- amorphous Si83Sr17 oxynitride with 83% N: r2SCAN with HSE06's shift (remark: a learned potential made the glass) computed Tauc optical gap 4.05 eV, n(633 nm) 1.957
- a-Si:H (61 at.% Si and 39 at.% H, 2.115 g/cm3): r2SCAN+rVV10 (remark: a learned potential made the glass) Young modulus 76.9 GPa, average coordination number Z 4.01, mean nearest-neighbour bond distance 2.323 Å, energy of formation ΔEf 0.214 eV per atom, pressure (−Tr(σ)/3) 5.1 GPa
- a-Hf₁₉.₉Zr₁₆.₉O₄₂.₃N₂₀.₉: r2SCAN meta-GGA (remark: a learned potential made the glass) static dielectric constant ε0 25.1
- amorphous silicon-carbon-oxygen-hydrogen (11 at.% Si, 50 at.% C, 10 at.% O and 29 at.% H, 1.950 g/cm3): r2SCAN+rVV10 (remark: a learned potential made the glass) Young modulus 84.8 GPa, mean nearest-neighbour bond distance 1.583 Å, energy of formation ΔEf -0.233 eV per atom, pressure (−Tr(σ)/3) 1.6 GPa